Calculated properties

We ran r2SCAN ΔSCF on r2SCAN+rVV10 geometries on a surface Zn atom (bonded to 2 F and 2 O, and to Cl of the adsorbate; 1.3 Å below the adsorbate-free surface's top heavy atom) beside reacted TiCl4 (split into Cl3Ti (on F, O and Zn) and Cl (on Zn)) on ZnO(10-10) (wurtzite), fluorinated, 11.9 F per square nanometre (adsorbate coverage of 0.75 per nm²) (remark: its lab check passed, but had no case like this; the surface is metastable, as it has a lower form; its calibration, in a metal, may not carry over; other products may be lower) and found that its core-level Zn 2p3/2 binding energy (from the vacuum level of the adsorbate-free surface, calibrated to one measured line) is 1028.57 eV.